Computed values

Recoil-free γ-ray resonance absorption by iridium-193 in BaIr₄Ge₆ (I4̄2m) was studied in DFT-r2SCAN, where its Ir isomer shift relative to Ir metal equals -0.38 mm/s.
Within DFT-r2SCAN, recoil-free γ-ray resonance absorption by iridium-193 in Ba₂ScIrO₆ (Fm3̄m) is found to have an Ir isomer shift relative to Ir metal of -0.17 mm/s and a ΔEQ(Ir) of 0.00 mm/s.
Recoil-free γ-ray resonance absorption by iridium-193 in Hf₅Ir₃ (P6₃/mcm) was studied in DFT-r2SCAN, where its Ir isomer shift relative to Ir metal equals 2.01 mm/s.
Within DFT-r2SCAN, recoil-free γ-ray resonance absorption by iridium-193 in IrCuGaAl (Cmme) is found to have an Ir isomer shift relative to Ir metal of -0.73 mm/s.